{"formula": "monoclinic Ti3GeO8", "sg": "P2, #3", "xc": "r2SCAN+rVV10", "remark": "doubtful: it includes the strain energy of another functional's geometry", "energy of mixing from GeO2 and TiO2 in the Pbcn structure [meV/atom]": 10.04}